DFT results

| compound | symmetry | system | functional | lattice constant a [Å] | lattice constant b [Å] | lattice constant c [Å] | mean distance from the doped site to its 4 nearest neighbours [Å] | change in volume per atom [%] |
|---|---|---|---|---|---|---|---|---|
| Cd3Zn4O7 (cadmium zinc oxide) | No. 8 | Al_Zn (site 4 of 4), site fraction 1/8 | r²SCAN | 14.58 | 3.327 | 8.263 | 1.796 | -0.723 |